DFT results

Calculations on Sr2AlGeP (P2_1/m) with LDA (remark: doubtful: the gap is so narrow that the bands may be inverted) yield a directionally averaged hole effective mass (harmonic mean) of 0.167 m_e.
With PBEsol+D3(BJ), we obtain for neutral V(Br) in Ga2Te2BrI (Cm) (relative to the pure elements, supercell of 36 atoms) (remark: doubtful: it includes the strain energy of another functional's geometry) an energy of formation of 3.1 eV.
With PBEsol, we obtain for the (11-20) face of Mg2STe (R3m) (film 12.8 angstroms in thickness) a surface energy σ of 0.3 J/m2.
With r2SCAN, we obtain for SrPt4Ga2 (P4_2/mnm) an atomic volume of 18 Å3/atom.
Calculations on the (001) face of UTcC2 (Pnma) (film 11.0 angstroms in thickness) with PBEsol yield a vacuum work function of 4.7 eV.
With LDA, we obtain for the (11-20) face of GaAl3N2P2 (P3m1) (film 8.7 angstroms in thickness) a valence band maximum below the vacuum level of 5.3 eV.
With rev-vdW-DF2, we obtain for ZrNbI6 (C2/m) an atomic volume of 36 Å3/atom.
Calculations on Y2PdGe2 (P4/mbm) with optB88-vdW yield an average DOS within approximately ±0.2 eV of the Fermi level of 0.634 states/eV per atom.
Calculations on InAl3PAs3 (Pmm2) with DD-RSH-CAM yield a calculated width of the largest electronic gap close to EF of 2.006 eV and a calculated energy of the lowest unoccupied state relative to the highest occupied state of 2.006 eV.
Calculations on the (100) face of BaCoSi2 (Pmmn) (film 7.7 angstroms in thickness) with r2SCAN yield an average DOS within approximately ±0.2 eV of the Fermi level of 0.825 states/eV per atom.
With r2SCAN, we obtain for the (100) surface of Pt4Ag (C2/m) (12.2 Å film) an average DOS within approximately ±0.2 eV of the Fermi level of 1.474 states/eV per atom.
With PBEsol+D3, we obtain for Si(As) in BaCaAs2 (P-6m2) (1 in every 16 substituted) (remark: doubtful: the moment doesn't fit the electron count, so bands are partly filled on this k-mesh) a total spin magnetic moment of the cell of 0.889 μ_B and a largest on-site spin moment of 0.348 μ_B.
Calculations on AgAu3Ga4O8 (R-3m) with r2SCAN yield a formation energy of -1.4 eV/atom.
Calculations on Al5N4As (Cm) with HISS yield an average DOS within approximately ±0.4 eV of the Fermi level of 0.044 states/eV per atom.
Calculations on a neutral Hf-on-Zr antisite (site 1 of 2) in Hf3Zr2C3N2 (P1) (30-atom cell, from the pure elements) with r2SCAN yield an energy of formation of -0.1 eV.
With v2-sregTM, we obtain for the (110) face of Sc5ZrRh4 (P4/mmm) (film 9.0 angstroms in thickness) (remark: doubtful) an average DOS within approximately ±0.2 eV of the Fermi level of 0.778 states/eV per atom.
With HSE06, we obtain for neutral V(Se) in NaAlSe2 (I-42d) (relative to the pure elements, supercell of 32 atoms) an energy of formation of 3.3 eV.
With PBEsol, we obtain for the (001) surface of Sc4ZrN4 (I4/m) (8.9 Å film) a surface energy σ of 1.4 J/m2.
With PBEsol, we obtain for neutral Ir(Ga) (13-fold site) in SrIrRh2Ga4 (R-3m) (relative to the pure elements, supercell of 32 atoms) an energy of formation of 2.1 eV.
Calculations on the (11-20) face of YNi4GaAl2 (R-3m) (film 10.0 angstroms in thickness) with optPBE-vdW yield a calculated bandgap energy of 0.0 eV.
With BLYP, we obtain for the (10-11) surface of Cs2Sb2Al2O7 (P-3m1) (8.7 Å film) an electron affinity of 2.2 eV.
With PBEsol, we obtain for Pb(In) (site 1 of 2) in ZnIn2MnO6 (R3) (1 in every 8 substituted) a total spin magnetic moment of the cell of 11 μ_B and a largest on-site spin moment of 2.507 μ_B.
Calculations on MgCu2SiS2Se2 (Fmm2) with PBEsol yield an electron band mass of 0.18 m_e.
With r2SCAN, we obtain for Ti4Rh2Pt2Cu3AgAl4 (I-42m) a D_calc of 8.608 g/cc, a nearest-neighbor distance averaged over all atoms of 2.633 Å, a lattice parameter along the a axis of 6.129 Å, a length of lattice vector c of 12.26 Å, an average distance from Cu to its 8 nearest neighbors of 2.641 Å and an average distance from Ag to its 8 nearest neighbors of 2.694 Å.